According to a search for other structures (r2SCAN+U, from learned potentials' guesses), V3MoO6 (R3) has a ΔE from this crystal to the lowest-energy alternative found by structure search of -16 meV per atom.

At the a search for other structures (r2SCAN, from learned potentials' guesses) level, Ba2Ag3In (Cm) shows a ΔE from this crystal to the lowest-energy alternative found by structure search of -13 meV per atom.